First-principles data

According to r²SCAN+rVV10, hexagonal Cu₄Se₃S (space group P6₃/mmc) (wavelength: 1064, thickness: 10) has a contrast of the reflectance between polarisations at 1064 nm of 45 points. According to r²SCAN+rVV10, rhombohedral Na₂TaN₂ (sodium tantalum nitride) (space group R3̄m) has a contrast of the reflectance between polarisations at 1064 nm of 50 points. According to r2SCAN, tetragonal AgCuHgGaS₄ (space group I4̄) (wavelength: 1064, thickness: 10) has a contrast of the reflectance between polarisations at 1064 nm of 7 points.